Computed values

compound & space group & system & method & result \\
\hline
alpha-MnS & Fm-3m & start: HSE06 & G0W0 from HSE06 & band gap by G0W0 from HSE06 3.42 eV; least direct gap within one spin by G0W0 from HSE06 3.84 eV; splitting of the conduction edge between the spins by G0W0 from HSE06 0.00 eV; splitting of the valence edge between the spins by G0W0 from HSE06 0.00 eV \\
lanthanum nickel ruthenium boride LaNiRuB$_{2}$ & I-4m2 & - & r²SCAN & density 7.36 g/cm³; energy above competing phases 11 meV/atom; cohesive energy 5.99 eV/atom; states at Fermi level 0.39 per eV per atom \\
barium rhodium antimonide BaRhSb$_{2}$ & Cmcm & - & r²SCAN & shear modulus 29 GPa; Young's modulus 77 GPa \\
lanthanum germanide La$_{4}$Ge$_{7}$ & C222$_{1}$ & (110) surface plane & r²SCAN & surface energy 0.71 J/m2 \\